{"compound": "Mg4CdTe5", "space_group": "P3m1", "system": "(11-20) surface", "method": "r2SCAN+rVV10", "γ_surf [J/m2]": 0.42}
{"compound": "Ge34Sb5", "space_group": "P-1", "system": "(0 0 1)-oriented surface", "method": "r2SCAN+rVV10", "γ_surf [J/m2]": 0.52}
{"compound": "intermetallic Ti3Ta2Re4Pd", "space_group": "P4/mmm", "system": "(0 0 1)-oriented surface", "method": "r²SCAN", "γ_surf [J/m2]": 3.17}
{"compound": "AlGaYDyO6", "space_group": "P-1", "system": "(-1 1 2)-oriented surface", "method": "r²SCAN", "γ_surf [J/m2]": 1.56}